pristine Ag(111), ordered monolayer of the thiol C12H23F3S (R-SH → RS* + ½ H2, R = 12,12,12-trifluorododecyl), 3.47 × 10¹⁴ molecules/cm², 1 per cell; r2SCAN+rVV10 on rev-vdW-DF2 geometries (remark: not checked against measurements); bare-substrate work function: 4.56 eV
bare (100) surface of TiN, ordered monolayer of the thiol C12H23F3S (R-SH → RS* + ½ H2, R = 12,12,12-trifluorododecyl), 3.2 × 10¹⁴ molecules/cm², 2 per cell; optB88-vdW on rev-vdW-DF2 geometries (remark: not checked against measurements; noisy by about 0.05 eV); bare-substrate work function: 3.19 eV
pristine Al(111), ordered monolayer of the carboxylic acid C13H23F3O2 (R-COOH → RCOO* + ½ H2, R = 12,12,12-trifluorododecyl), 3.63 × 10¹⁴ molecules/cm², 1 per cell; BEEF-vdW on rev-vdW-DF2 geometries (remark: not checked against measurements); bare-substrate work function: 4.28 eV
pristine Cu(111), ordered monolayer of the alcohol C10H5F17O (R-OH → RO* + ½ H2, R = 1H,1H,2H,2H-perfluorodecyl), 3.04 × 10¹⁴ molecules/cm², 1 per cell; optB88-vdW on rev-vdW-DF2 geometries (remark: not checked against measurements; noisy by about 0.05 eV); bare-substrate work function: 5.06 eV
bare WC(0001), ending in W, ordered monolayer of the carboxylic acid C5H10O2 (R-COOH → RCOO* + ½ H2, R = butyl), 3.9 × 10¹⁴ molecules/cm², 2 per cell; rev-vdW-DF2 (remark: not checked against measurements); bare-substrate work function: 5.12 eV
bare NiAl(110), ordered monolayer of the phosphonic acid C4H11O3P (R-PO(OH)2 → RPO3H* + ½ H2, R = butyl), 4.33 molecules per nm², 1 per cell; optB88-vdW on rev-vdW-DF2 geometries (remark: not checked against measurements; noisy by about 0.05 eV); bare-substrate work function: 4.91 eV
bare Mo(110), ordered monolayer of the carboxylic acid C12H22O2 (R-COOH → RCOO* + ½ H2, R = undec-10-enyl), 4.09 molecules per nm², 2 per cell; rev-vdW-DF2 (remark: not checked against measurements); bare-substrate work function: 4.84 eV
bare Pd(111), ordered monolayer of the phosphonic acid C6H7O3P (R-PO(OH)2 → RPO3H* + ½ H2, R = phenyl), 5.09 molecules per nm², 2 per cell; rev-vdW-DF2 (remark: not checked against measurements; r2SCAN+rVV10's magnetism here may be an artefact); bare-substrate work function: 5.57 eV
bare (110) surface of RuAl, ordered monolayer of the sulfonic acid C6H6O3S (R-SO3H → RSO3* + ½ H2, R = phenyl), 3.19 × 10¹⁴ molecules/cm², 2 per cell; r2SCAN+rVV10 on rev-vdW-DF2 geometries (remark: not checked against measurements; r2SCAN+rVV10's magnetism here may be an artefact); bare-substrate work function: 4.82 eV
pristine Ir(111), ordered monolayer of the alkyne C12H5F17 (R-C≡CH → RCC* + ½ H2, R = 1H,1H,2H,2H-perfluorodecyl), 2.24 × 10¹⁴ molecules/cm², 1 per cell; BEEF-vdW on rev-vdW-DF2 geometries (remark: not checked against measurements); bare-substrate work function: 5.72 eV